Simulation summary

non-crystalline In-Ga oxide of metal composition In:Ga = 1:2, O atom (bonded to 2 In and 2 Ga; 3.21 Å from the defect) at an O vacancy holding one H (charge +1; as H on metal; the missing O was bonded to 3 Ga; nearest metals Ga at 1.7 Å, Ga at 1.9 Å, Ga at 2.2 Å, In at 3.2 Å and Ga at 3.7 Å) / r2SCAN (remark: such values missed their lab check; a learned potential made the glass; includes a lasting rearrangement of the glass) / oxygen-17 quadrupolar coupling C_Q -2.93 MHz / electric-field-gradient (EFG) asymmetry η 0.62
amorphous 4:2:3 indium-gallium-zinc oxide, O atom (bonded to 1 In and 3 Zn; 2.94 Å from the defect) at an O vacancy (charge 0; the missing O was bonded to 1 In, 1 Ga and 2 Zn; nearest metals Ga at 1.5 Å, Zn at 1.7 Å, Zn at 2.1 Å, In at 2.4 Å and Zn at 3.4 Å) / LAK on r2SCAN geometries (remark: such values missed their lab check; a learned potential made the glass) / oxygen-17 quadrupolar coupling C_Q 2.04 MHz
amorphous 1:2:1 indium-gallium-zinc oxide, O atom (bonded to 2 In and 2 Ga; 3.63 Å from the defect) at an O vacancy (charge +2; the missing O was bonded to 2 In, 1 Ga and 1 Zn; nearest metals In at 2.3 Å, In at 2.5 Å, Ga at 2.5 Å, Zn at 2.5 Å and In at 3.3 Å) / r2SCAN (remark: such values missed their lab check; a learned potential made the glass) / oxygen-17 quadrupolar coupling C_Q 2.18 MHz / electric-field-gradient (EFG) asymmetry η 0.82
amorphous Ga2O3, O atom (bonded to 3 Ga; 2.54 Å from the defect) at an O vacancy (charge 0; the missing O was bonded to 4 Ga; nearest metals Ga at 2.0 Å, Ga at 2.1 Å, Ga at 2.3 Å, Ga at 2.3 Å and Ga at 3.1 Å) / r2SCAN (remark: such values missed their lab check; a learned potential made the glass) / oxygen-17 quadrupolar coupling C_Q 4.05 MHz / electric-field-gradient (EFG) asymmetry η 0.57
non-crystalline In-Zn oxide of metal composition In:Zn = 1:3, O atom (bonded to 2 In and 2 Zn; 3.88 Å from the defect) at an O vacancy holding one H (charge -1; as H on metal; the missing O was bonded to 1 In and 3 Zn; nearest metals In at 1.7 Å, Zn at 1.9 Å, Zn at 2.0 Å, Zn at 2.2 Å and Zn at 3.1 Å) / LAK on r2SCAN geometries (remark: such values missed their lab check; a learned potential made the glass; it may ionize in a larger cell; metals trap two of the electrons, and in HSE06 such forms are almost never as stable as charge +1) / oxygen-17 quadrupolar coupling C_Q -1.80 MHz
non-crystalline In-Ga oxide of metal composition In:Ga = 1:5, O atom (bonded to 1 In and 2 Ga at 1.82 to 2.14 Å) (the lower in coupling of 2 such), defect-free, quenched sample 4 / r2SCAN with semicore states (remark: such values missed their lab check; a learned potential made the glass) / oxygen-17 quadrupolar coupling C_Q 4.46 MHz
amorphous 2:1:1 indium-gallium-zinc oxide, O atom (bonded to 2 In and 2 Zn; 2.67 Å from the defect) at an O vacancy with one H 2.1 Å away (charge -1; as H on metal; the missing O was bonded to 2 Ga and 1 Zn; the metals nearest to the vacant site are Ga at 1.6 Å, Zn at 1.9 Å, Ga at 1.9 Å, Ga at 2.7 Å and Zn at 3.4 Å) / HSE06 on r2SCAN geometries (remark: such values missed their lab check; a learned potential made the glass; it may ionize in a larger cell; metals trap two of the electrons, and in HSE06 such forms are almost never as stable as charge +1) / oxygen-17 quadrupolar coupling C_Q -3.68 MHz
amorphous 1:1:2 indium-gallium-zinc oxide, O atom (bonded to 2 In and 2 Zn; 3.69 Å from the defect) at interstitial H (charge -1; as H on metal; nearest metals Ga at 1.7 Å, Zn at 1.8 Å, Zn at 2.3 Å, Ga at 2.4 Å and Ga at 3.5 Å) / HSE06 on r2SCAN geometries (remark: such values missed their lab check; a learned potential made the glass; usually not the lowest form at this charge) / oxygen-17 quadrupolar coupling C_Q 1.97 MHz
non-crystalline In-Zn oxide of metal composition In:Zn = 1:1, O atom (bonded to 4 In at 2.13 to 2.32 Å), defect-free, quenched sample 7 / LAK on r2SCAN geometries (remark: such values missed their lab check; a learned potential made the glass) / oxygen-17 quadrupolar coupling C_Q -2.97 MHz
non-crystalline Ga-Zn oxide of metal composition Ga:Zn = 2:1, O atom (bonded to 3 Ga and 1 Zn at 1.88 to 2.14 Å), defect-free, quenched sample 4 / r2SCAN with semicore states (remark: such values missed their lab check; a learned potential made the glass) / oxygen-17 quadrupolar coupling C_Q 2.56 MHz
amorphous 5:1:6 indium-gallium-zinc oxide, O atom (bonded to 4 Zn; 2.79 Å from the defect) at an O vacancy holding one H (charge +1; as H on metal; the missing O was bonded to 2 In and 2 Zn; nearest metals In at 1.8 Å, In at 2.1 Å, Zn at 2.4 Å, Zn at 2.7 Å and Zn at 2.9 Å) / LAK on r2SCAN geometries (remark: such values missed their lab check; a learned potential made the glass; includes a lasting rearrangement of the glass) / oxygen-17 quadrupolar coupling C_Q 1.77 MHz
amorphous In-Ga-Zn oxide (In:Ga:Zn = 2:1:3), O atom (bonded to 2 In, 1 Ga and 1 Zn; to 3 In and 1 Zn without the defect; 2.48 Å from the defect) at interstitial H (charge -1; as a hydroxyl; nearest metals Zn at 2.5 Å, In at 2.7 Å, Zn at 2.7 Å, Zn at 2.8 Å and In at 3.1 Å) / HSE06 on r2SCAN geometries (remark: such values missed their lab check; a learned potential made the glass; metals trap two of the electrons, and in HSE06 such forms are almost never as stable as charge +1; includes a lasting rearrangement of the glass) / oxygen-17 quadrupolar coupling C_Q -1.66 MHz